DFT results

| Formula | System | Theory | Remark | Surface-normal component of the infrared intensity per cell [km/mol] |
|---|---|---|---|---|
| α-cristobalite SiO2(101) with 4.9 single silanols per nm² | band of the C-H stretch of CH bonded to two C and Ru (the lower in wavenumber of 2 such; 3 modes per cell) at the reacting site after the step Ru(chd)(CO)3 → Ru(chd)(CO)2* + CO (chd = 1,3-cyclohexadiene), 1.6 nm² cell | r²SCAN+rVV10 | not checked against measurements; the product may have lower forms | 14 |
| otherwise clean Si(001)-2×1 | band of the bend of CH bonded to three Si (2 modes per cell) at the reacting site before the step Cl* + H* → HCl(g) (at the two atoms of one dimer (Si-Cl and C-H)), 2.4 nm² cell | rev-vdW-DF2 | not checked against measurements | 3.9 |
| amorphous InGaZnO4 with 6.9 OH/nm² | band of the Si-N stretch of NH bonded to C and Si (mixed with the rock of SiH2 bonded to N and O; one mode per cell) at the reacting site before the step O-H* + O-SiH2(NHtBu)* → (O)2SiH2* + tBuNH2 (earlier: SiH2(NHtBu)2 binds at O-H and loses NHtBu as tBuNH2), cell covering 1.2 square nanometres | rev-vdW-DF2 | not checked against measurements; one small patch, and a learned potential made the glass | 4.9 |
| β-Si3N4(0001) with 6.0 NH2 and 6.0 NH per nm² | band of the scissor of NH2 bonded to Si (2 modes per cell) at the reacting site after the step N-H* + Ru(EtCp)(dmpd) → N-Ru(EtCp)* + Hdmpd (dmpd = 2,4-dimethylpentadienyl), 1.5 nm² cell | GGA-PBEsol | not checked against measurements; the product may have lower forms | 11 |
| hydroxylated (0001) face of La2O3 in the hexagonal phase with an areal density of 10.0 OH per nm² | band of the bend of OH bonded to three La (mixed with the bend of OH bonded to two La; the 2nd highest in wavenumber of 3 such; 2 modes per cell) at the reacting site before the step O-H* + MoO2Cl2 → O-MoO2Cl* + HCl, cell covering 1.2 square nanometres | rev-vdW-DF2 | not checked against measurements; one of several forms of this termination | 33 |